{"compound": "orthorhombic BaFe2S3", "space_group": "Cmcm, orthorhombic", "system": "uniaxial strain ε = -0.75% along [100]", "method": "PBE", "remark": "doubtful", "maximum distance from Fe to its first-shell neighbors [angstrom]": 2.174, "⟨ε⊥⟩ [%]": 0.218}
{"compound": "monoclinic Ru2FeNi", "space_group": "C2/m, monoclinic", "system": "+1.2% isotropic strain within the (001) plane", "method": "PBEsol", "maximum distance from Fe to its first-shell neighbors [angstrom]": 2.623, "lattice strain Δd/d0 of the (001) planes [%]": -1.061}
{"compound": "orthorhombic Fe3Co2Ni7", "space_group": "Pmmm, orthorhombic", "system": "-1% isotropic strain within the (001) plane", "method": "PBE", "maximum distance from Fe to its first-shell neighbors [angstrom]": 2.528, "lattice strain Δd/d0 of the (001) planes [%]": 1.184}
{"compound": "orthorhombic FeSe", "space_group": "Cmme, orthorhombic", "system": "-1.5% isotropic strain within the (001) plane", "method": "rVV10", "maximum distance from Fe to its first-shell neighbors [angstrom]": 2.606, "lattice strain Δd/d0 of the (001) planes [%]": 1.327}
{"compound": "monoclinic FeNbSe4", "space_group": "Cm, monoclinic", "system": "-1% isotropic strain within the (100) plane", "method": "PBE+D3(BJ)", "maximum distance from Fe to its first-shell neighbors [angstrom]": 2.431, "lattice strain Δd/d0 of the (100) planes [%]": 0.721}
{"compound": "MnP-type FeAs", "space_group": "Pnma, orthorhombic", "system": "-1.2% isotropic strain within the (010) plane", "method": "PBE", "maximum distance from Fe to its first-shell neighbors [angstrom]": 2.472, "lattice strain Δd/d0 of the (010) planes [%]": 1.158}
{"compound": "LuFe2O4", "space_group": "C2/m", "system": "+1% biaxial strain in the (001) plane", "method": "PBE", "maximum distance from Fe to its first-shell neighbors [angstrom]": 2.168, "lattice strain Δd/d0 of the (001) planes [%]": -1.248}
{"compound": "monoclinic Zr2FeSe2S2", "space_group": "Cm, monoclinic", "system": "+0.5% isotropic strain within the (001) plane", "method": "PBE", "maximum distance from Fe to its first-shell neighbors [angstrom]": 2.478, "lattice strain Δd/d0 of the (001) planes [%]": -0.371}
{"compound": "orthorhombic Fe5Co4Ni", "space_group": "Cmmm, orthorhombic", "system": "+2.4% isotropic strain within the (001) plane", "method": "PBEsol", "maximum distance from Fe to its first-shell neighbors [angstrom]": 2.448, "lattice strain Δd/d0 of the (001) planes [%]": -3.437}
{"compound": "orthorhombic FeNiB2", "space_group": "Amm2, orthorhombic", "system": "-1% isotropic strain within the (001) plane", "method": "PBEsol", "maximum distance from Fe to its first-shell neighbors [angstrom]": 2.108, "lattice strain Δd/d0 of the (001) planes [%]": 0.793}
{"compound": "MnFePdNi5", "space_group": "Amm2", "method": "PBE", "maximum distance from Fe to its first-shell neighbors [angstrom]": 2.664}
{"compound": "monoclinic MnFePd3Co3", "space_group": "P2/m, monoclinic", "system": "+3% isotropic strain within the (010) plane", "method": "PBEsol", "maximum distance from Fe to its first-shell neighbors [angstrom]": 2.704, "lattice strain Δd/d0 of the (010) planes [%]": -3.964}
{"compound": "monoclinic FeNbTe4", "space_group": "Pm, monoclinic", "system": "-1.5% isotropic strain within the (001) plane", "method": "rev-vdW-DF2", "maximum distance from Fe to its first-shell neighbors [angstrom]": 3.003, "lattice strain Δd/d0 of the (001) planes [%]": 1.545}
{"compound": "orthorhombic FeGe2", "space_group": "Fmmm, orthorhombic", "system": "at 20 GPa", "method": "PBEsol", "maximum distance from Fe to its first-shell neighbors [angstrom]": 2.431, "(V − V0)/V0 [%]": -9.776}
{"compound": "Fe6Co2PtNi3", "space_group": "Pm", "system": "+2.4% biaxial strain in the (001) plane", "method": "PBE", "maximum distance from Fe to its first-shell neighbors [angstrom]": 2.678, "lattice strain Δd/d0 of the (001) planes [%]": -3.355}
{"compound": "orthorhombic FeCoNi", "space_group": "Imm2, orthorhombic", "system": "+1% isotropic strain within the (001) plane", "method": "PBE", "maximum distance from Fe to its first-shell neighbors [angstrom]": 2.535, "lattice strain Δd/d0 of the (001) planes [%]": -0.671}